First-principles data

According to HSE03, Hf3Cu4SiGe [P-6] has a DOS within ~0.4 eV of EF of 0.272 states/eV per atom.

At the PBEsol level, Ti3PtO [I4/mcm] shows a bulk modulus B0 of 205 GPa.

According to HSE06, a neutral cobalt vacancy (V(Co)) in FeCo3Ni3 [P6_3/m] (28-atom cell, from the pure elements) (remark: doubtful: it includes the strain energy of another functional's geometry) has a ΔEf of 1.41 eV.

According to r²SCAN, Ca4Al5NiO13 [P1] (far pair) (remark: doubtful: the cell, or its vacuum, may be too small for this result) has a pair binding energy (negative = bound) of -0.008 eV.

According to GW (G0W0 from HSE06), oxygen-site nitrogen (N(O)) in SrRuOsO6 [P312] (16.7% N) (remark: doubtful) has a calculated widest band gap in the vicinity of the Fermi level of 1.280 eV and a calculated energy gap between occupied and unoccupied states of 1.280 eV.

According to rSCAN, BaCaScTaO6 [F-43m] has a formation energy from the elements of -3.41 eV/atom.

According to LDA, a neutral tellurium vacancy (V(Te)) (site 4 of 9) in Bi2InSb3Te9 [P3m1] (45-atom cell, from the pure elements) (remark: doubtful: it includes the strain energy of another functional's geometry) has a ΔEf of 2.13 eV.

According to SevenNet-l3i5 (machine-learned potential), CoIrPt2Si2 [P-4m2] has a mixing energy relative to CoPtSi and IrPtSi in the P4/nmm structure of -7.665 meV atom⁻¹.

According to MACE-MPA-0 (machine-learned potential), CaMg2Cu2 [P-1] has a G_Hill of 17.93 GPa, an E_Hill of 46.57 GPa, a νH of 0.299, a longitudinal sound velocity vl (polycrystalline) of 4.360 km s⁻¹, a speed of sound (shear waves, polycrystal) of 2.335 km s⁻¹ and a θD from the mean sound velocity of 277.9 K.

At the PBEsol level, a neutral scandium-on-nickel antisite (Sc(Ni)) in ScZrNi2 [Fm-3m] (32-atom cell) shows a DOS within ~0.4 eV of EF of 0.995 states/eV per atom.

According to PBEsol+DMFT, TaMo2C2 [P4/mbm] has a largest screened d-shell local moment in the paramagnetic phase of 0.106 μ_B, a max. instantaneous d moment of 1.730 μ_B and a quasiparticle mass renormalisation of 1.066.

At the OFR2 level, Mo substituting for Zr in rock-salt ZrC [Fm-3m] (1 in 16) shows a DOS within ~0.4 eV of EF of 0.233 states/eV per atom.

At the LAK level, SrPbGeSe4 [Ama2] (remark: doubtful: it includes the strain energy of another functional's geometry) shows a mixing energy relative to Sr2GeSe4 and Pb2GeSe4 in the Ama2 structure of -15.66 meV atom⁻¹.

At the PBEsol level, Cs4Na2Li2Te3Se [Fmm2] shows an average ε∞ of 4.556 and an isotropically averaged refractive index n(λ → ∞) of 2.134.

At the HSE12s level, Ru6Pt [R-3m] shows a calculated electronic band gap of 0.00 eV.

According to PBEsol, vanadium-site chromium (Cr(V)) (site 2 of 3) in Ba5V5O14 [P-3m1] (1 in 5) has a DOS within ~0.4 eV of EF of 0.363 states/eV per atom, a spin polarization near the Fermi level of 7.93 %, a total spin moment ms of the cell of 4.538 μ_B and a maximum atom-resolved spin moment of 2.040 μ_B.